formula  space group  system  method  result
Cs6Ag3Ta2SbTe12  Fddd  -  r²SCAN+rVV10  formation energy per atom -0.73 eV/atom
Ga3IO8  P2  -  optB86b-vdW  crystal density 6.13 g/cm^3; energy above the lowest-energy combination of other phases 41 meV atom⁻¹
MnFeB  Fmmm  (311) surface  r2SCAN  γ$_{surf}$ 2.33 J/m2
CsAlTa$_8$SiTe$_8$  No. 75  -  r²SCAN+rVV10  G-modulus 17 GPa; Young modulus 44 GPa
NiGaGe  No. 166  -  r2SCAN  V/N 14.9 Å^3/atom
HgBe$_3$Br$_6$  No. 148  -  r²SCAN+rVV10  crystal density 4.16 g/cm^3; energy above the lowest-energy combination of other phases 62 meV atom⁻¹; E$_{coh}$ 3.09 eV/atom
Lu$_2$Sc$_4$WN$_8$  No. 44  -  r2SCAN  theoretical lowest direct bandgap 0.63 eV
NaLiCr2O7  Cmcm  -  r²SCAN+rVV10  formation energy per atom -1.79 eV/atom